Relaxed structures from a DFT study of these cases:
- solid Cu4Ni2(dmae)4(acac)2(OH)2Cl4; molecular crystal
- gaseous Cu4Ni2(dmae)4(acac)2(OH)2Cl4

They can include metastable forms, forms that only their symmetry keeps from distorting, and reference structures, such as a clean host or a free molecule. Many lattices were held, and may come from another functional.

The crystal (Cu2NiC13H28N2O5Cl2, net moment 4 μB), relaxed in rev-vdW-DF2 with the lattice free, with forces of up to 0.10 eV/Å left:
{"group": "P2_1/c", "cell": {"a": 10.56, "b": 10.611, "c": 20.568, "beta": 111.45}, "sites": [["C", "4e", 0.0219, 0.5988, 0.1894], ["C", "4e", 0.0507, 0.5163, 0.7289], ["C", "4e", 0.1872, 0.1608, 0.2947], ["C", "4e", 0.2402, 0.0566, 0.5804], ["C", "4e", 0.2615, 0.0649, 0.5114], ["C", "4e", 0.2647, 0.6369, 0.6183], ["C", "4e", 0.2813, 0.2248, 0.1224], ["C", "4e", 0.3054, 0.0151, 0.9178], ["C", "4e", 0.3295, 0.1116, 0.3085], ["C", "4e", 0.3602, 0.1016, 0.7043], ["C", "4e", 0.382, 0.6798, 0.5985], ["C", "4e", 0.4071, 0.1182, 0.9227], ["C", "4e", 0.4852, 0.5938, 0.6006], ["Cl", "4e", 0.0588, 0.7024, 0.8756], ["Cl", "4e", 0.3659, 0.7327, 0.2975], ["Cu", "4e", 0.2196, 0.5686, 0.8704], ["Cu", "4e", 0.4941, 0.6522, 0.8905], ["H", "4e", 0.0073, 0.5479, 0.314], ["H", "4e", 0.0129, 0.1493, 0.3608], ["H", "4e", 0.014, 0.0951, 0.7676], ["H", "4e", 0.0837, 0.5178, 0.186], ["H", "4e", 0.0842, 0.6625, 0.2316], ["H", "4e", 0.1338, 0.0782, 0.5742], ["H", "4e", 0.1388, 0.5547, 0.7191], ["H", "4e", 0.1422, 0.2119, 0.2446], ["H", "4e", 0.1686, 0.6593, 0.5751], ["H", "4e", 0.1822, 0.2215, 0.1291], ["H", "4e", 0.1919, 0.2242, 0.3379], ["H", "4e", 0.2023, 0.5117, 0.977], ["H", "4e", 0.2039, 0.0564, 0.9063], ["H", "4e", 0.2272, 0.1562, 0.4848], ["H", "4e", 0.2651, 0.1057, 0.7152], ["H", "4e", 0.2661, 0.5395, 0.1009], ["H", "4e", 0.2664, 0.6895, 0.6649], ["H", "4e", 0.2681, 0.1917, 0.0695], ["H", "4e", 0.2684, 0.5355, 0.6295], ["H", "4e", 0.3016, 0.5557, 0.378], ["H", "4e", 0.3239, 0.7454, 0.4379], ["H", "4e", 0.3319, 0.0499, 0.2654], ["H", "4e", 0.3346, 0.5313, 0.4693], ["H", "4e", 0.3556, 0.1639, 0.161], ["H", "4e", 0.3971, 0.0037, 0.7106], ["H", "4e", 0.4002, 0.1905, 0.313], ["H", "4e", 0.4374, 0.1623, 0.7413], ["H", "4e", 0.481, 0.0006, 0.1208], ["N", "4e", 0.0975, 0.0527, 0.2963], ["N", "4e", 0.335, 0.1448, 0.6323], ["Ni", "4e", 0.499, 0.6244, 0.0391], ["O", "4e", 0.3646, 0.6708, 0.9404], ["O", "4e", 0.3717, 0.0416, 0.3721], ["O", "4e", 0.3778, 0.7036, 0.0811], ["O", "4e", 0.3888, 0.2217, 0.9505], ["O", "4e", 0.4036, 0.0504, 0.5246]]}

A free molecule (26 C, 4 Cl, 4 Cu, 56 H, 4 N, 2 Ni and 10 O atoms, net moment 2 μB), relaxed in rev-vdW-DF2:
106
pbc="F F F"
H -3.326 -3.854 -2.605
H 3.364 3.863 2.595
H -2.051 -1.666 -5.105
H -2.64 -3.328 -4.765
H -0.908 -2.929 -4.603
H -3.347 -4.223 0.643
H -4.541 -4.396 -0.678
H -4.756 -3.138 0.589
H 2.067 1.7 5.099
H 2.652 3.362 4.754
H 0.921 2.957 4.588
H 3.412 4.209 -0.667
H 4.585 4.391 0.672
H 4.812 3.116 -0.575
H -2.783 3.861 -4.541
H -1.3 2.909 -4.185
H -1.402 4.609 -3.646
H -2.815 5.219 -1.821
H -3.817 4.006 -0.99
H -4.251 4.521 -2.664
H 2.689 -3.851 4.567
H 1.224 -2.889 4.168
H 1.326 -4.593 3.643
H 2.778 -5.226 1.857
H 3.815 -4.028 1.048
H 4.195 -4.538 2.738
H -2.679 1.32 -3.342
H -4.267 2.142 -3.149
H 2.649 -1.323 3.362
H 4.231 -2.16 3.194
H -2.549 0.698 5.13
H -2.239 2.291 4.342
H -0.981 1.018 4.306
H -4.462 0.627 1.977
H -4.25 2.049 3.04
H -4.588 0.427 3.759
H 2.444 -0.688 -5.153
H 2.163 -2.287 -4.368
H 0.916 -1.007 -4.255
H 4.512 -0.667 -2.099
H 4.233 -2.077 -3.16
H 4.55 -0.452 -3.885
H -3.01 -1.1 2.011
H -2.559 -1.294 3.742
H 3.057 1.063 -2.02
H 2.574 1.296 -3.737
H -4.042 1.843 -0.639
H -3.83 0.266 -1.454
H 4.046 -1.86 0.68
H 3.841 -0.28 1.492
H -0.18 -0.697 3.142
H -0.789 -2.011 2.075
H 0.199 0.73 -3.102
H 0.851 2.008 -2.019
H 0.403 3.152 0.772
H -0.394 -3.146 -0.788
Cl 0.15 4.672 -1.412
Cl -0.171 -4.662 1.373
Cl -2.512 3.648 1.688
Cl 2.622 -3.642 -1.592
O -1.48 -1.082 -2.655
O -2.791 -1.66 -0.161
O 1.493 1.108 2.651
O 2.81 1.669 0.156
C -2.894 -2.953 -2.168
C 2.924 2.966 2.161
C -2.107 -2.145 -3.011
C -3.194 -2.687 -0.817
C 2.127 2.169 3.004
C 3.226 2.691 0.81
C -1.933 -2.548 -4.458
C -4.024 -3.673 -0.034
C 1.948 2.579 4.448
C 4.074 3.664 0.029
C -1.976 3.687 -3.803
C -3.418 4.312 -1.965
C 1.903 -3.675 3.808
C 3.385 -4.325 2.014
C -3.28 1.962 -2.678
C 3.253 -1.97 2.707
C -2.063 1.21 4.276
C -4.073 0.971 2.945
C 1.997 -1.204 -4.28
C 4.07 -0.998 -3.049
C -2.345 -0.738 2.807
C 2.369 0.725 -2.808
C -3.39 1.271 -1.331
C 3.392 -1.28 1.362
C -0.912 -0.946 2.351
C 0.95 0.948 -2.319
N -2.547 3.249 -2.516
N 2.51 -3.25 2.533
N -2.622 0.713 3
N 2.622 -0.726 -3.029
O 0.008 2.311 0.454
O 0.006 -2.299 -0.492
O -2.081 1.172 -0.782
O 2.092 -1.164 0.795
O -0.671 -0.103 1.222
O 0.716 0.083 -1.203
Cu -1.129 2.887 -1.073
Cu 1.127 -2.881 1.051
Ni -1.188 -0.64 -0.724
Ni 1.202 0.657 0.734
Cu -1.539 1.657 1.539
Cu 1.605 -1.674 -1.526

A free molecule (26 C, 4 Cl, 4 Cu, 56 H, 4 N, 2 Ni and 10 O atoms, net moment 2 μB), relaxed in rev-vdW-DF2:
106
pbc="F F F"
H -3.361 -3.792 -2.666
H 3.351 3.849 2.624
H -2.085 -1.56 -5.124
H -2.676 -3.228 -4.818
H -0.942 -2.836 -4.657
H -4.566 -4.369 -0.747
H -4.789 -3.123 0.531
H -3.386 -4.214 0.589
H 2.128 1.614 5.098
H 2.688 3.291 4.783
H 0.956 2.872 4.653
H 4.759 3.177 -0.568
H 3.344 4.251 -0.652
H 4.516 4.438 0.689
H -1.282 4.513 -3.679
H -2.675 3.791 -4.575
H -1.225 2.802 -4.189
H -2.707 5.198 -1.895
H -3.738 4.029 -1.037
H -4.153 4.51 -2.727
H 2.685 -3.851 4.541
H 1.204 -2.918 4.132
H 1.349 -4.614 3.595
H 3.855 -3.975 1.035
H 4.221 -4.498 2.723
H 2.829 -5.201 1.815
H -2.64 1.261 -3.317
H -4.208 2.133 -3.197
H 2.607 -1.315 3.356
H 4.208 -2.117 3.192
H -2.459 0.589 5.185
H -2.218 2.208 4.429
H -0.939 0.963 4.296
H -4.523 0.57 2.129
H -4.28 1.969 3.213
H -4.558 0.325 3.91
H 2.213 -2.279 -4.349
H 0.96 -1.004 -4.274
H 2.505 -0.686 -5.141
H 4.506 -0.628 -2.045
H 4.259 -2.047 -3.102
H 4.58 -0.424 -3.83
H -3.026 -1.121 2.022
H -2.537 -1.371 3.735
H 3.043 1.095 -2.014
H 2.583 1.31 -3.739
H -4.086 1.887 -0.679
H -3.874 0.285 -1.447
H 4.028 -1.801 0.677
H 3.796 -0.232 1.505
H -0.176 -0.732 3.107
H -0.796 -2.011 2.006
H 0.203 0.732 -3.13
H 0.837 2.026 -2.052
H 0.333 3.182 0.838
H -0.412 -3.118 -0.8
Cl 0.191 4.613 -1.405
Cl -0.151 -4.682 1.314
Cl -2.679 3.614 1.71
Cl 2.612 -3.62 -1.589
O -1.494 -1.033 -2.667
O -2.795 -1.656 -0.179
O 1.489 1.088 2.649
O 2.752 1.715 0.141
C -2.919 -2.904 -2.213
C 2.902 2.962 2.176
C -2.13 -2.085 -3.041
C -3.212 -2.663 -0.854
C 2.127 2.14 3.016
C 3.179 2.721 0.814
C -1.965 -2.457 -4.497
C -4.053 -3.655 -0.09
C 1.983 2.509 4.475
C 4.013 3.71 0.04
C -1.88 3.606 -3.827
C -3.328 4.302 -2.018
C 1.904 -3.686 3.774
C 3.417 -4.291 1.991
C -3.242 1.936 -2.689
C 3.229 -1.944 2.7
C -2.025 1.132 4.323
C -4.091 0.896 3.085
C 2.042 -1.197 -4.274
C 4.087 -0.968 -3.002
C -2.347 -0.78 2.816
C 2.37 0.745 -2.808
C -3.42 1.286 -1.329
C 3.362 -1.238 1.362
C -0.922 -0.958 2.322
C 0.942 0.963 -2.34
N -2.478 3.206 -2.539
N 2.516 -3.238 2.509
N -2.636 0.66 3.062
N 2.636 -0.706 -3.013
O -0.06 2.329 0.554
O -0.01 -2.273 -0.5
O -2.141 1.175 -0.716
O 2.062 -1.137 0.789
O -0.717 -0.069 1.221
O 0.698 0.106 -1.219
Cu -1.105 2.835 -1.057
Cu 1.131 -2.884 1.025
Ni -1.197 -0.619 -0.737
Ni 1.17 0.679 0.719
Cu -1.644 1.661 1.58
Cu 1.598 -1.651 -1.524
